{"formula": "NaAgTa2N4", "sg": "P1, No. 1", "xc": "PET-OMAD-S (machine-learned potential)", "bulk modulus B [GPa]": 96}
{"formula": "Ba2CN2H2", "sg": "P-3m1, No. 164", "xc": "B1WC", "bulk modulus B [GPa]": 42}
{"formula": "CuMn2GeO6", "sg": "R3, No. 146", "xc": "PET-OMat-S (machine-learned potential)", "bulk modulus B [GPa]": 150}
{"formula": "B3 HfN", "xc": "DFT-r2SCAN", "bulk modulus B [GPa]": 204, "lab value": "HfN (rock salt, Fm-3m): bulk modulus 306 GPa (from single-crystal elastic constants)"}
{"formula": "Pd2AuIn", "sg": "P4/mmm, No. 123", "xc": "DFT-PBEsol", "bulk modulus B [GPa]": 168}
{"formula": "AgIn3As2S2", "sg": "P-4m2, No. 115", "xc": "DFT (LDA)", "bulk modulus B [GPa]": 65}
{"formula": "Mn3Ni7", "sg": "C2/m, No. 12", "xc": "MACE-MPA-0 (machine-learned potential)", "remark": "not the ground state", "bulk modulus B [GPa]": 169}
{"formula": "BaSr3S4", "sg": "P4/mmm, No. 123", "xc": "SevenNet-l3i5 (machine-learned potential)", "bulk modulus B [GPa]": 45}
{"formula": "Ba2WInO6", "sg": "Fm-3m, No. 225", "case": "same cell size and shape as Ba2WAlO6", "xc": "optPBE-vdW", "bulk modulus B [GPa]": 257}
{"formula": "bcc V", "xc": "DFT-PBEsol", "bulk modulus B [GPa]": 198, "lab value": "bulk modulus 161.9 GPa (bcc)"}
{"formula": "TiGeO4", "sg": "I-4, No. 82", "xc": "MACE-MPA-0 (machine-learned potential)", "bulk modulus B [GPa]": 17}
{"formula": "CdPb3S3Se", "sg": "R3m, No. 160", "xc": "SevenNet-l3i5 (machine-learned potential)", "bulk modulus B [GPa]": 55}
{"formula": "Au8Bi2Sb", "sg": "C2/m, No. 12", "xc": "PET-MAD-S 1.6 (machine-learned potential)", "bulk modulus B [GPa]": 105}
{"formula": "CrFeSi2", "sg": "Fm-3m", "xc": "PET-OMat-S (machine-learned potential)", "bulk modulus B [GPa]": 186}
{"formula": "Ta2MoOs", "sg": "Fm-3m, No. 225", "xc": "DFT-PBEsol", "bulk modulus B [GPa]": 287}
{"formula": "ZrTe3Se", "sg": "Ama2, No. 40", "xc": "DFT-r2SCAN", "bulk modulus B [GPa]": 31}